{"formula": "Sr-Ca-Pt-Zn compound SrCaPt3Zn", "sg": "#160", "case": "at p = 20 GPa", "xc": "DFT (r2SCAN)", "DOS near E_F (about ±0.2 eV) [states/eV per atom]": 0.236}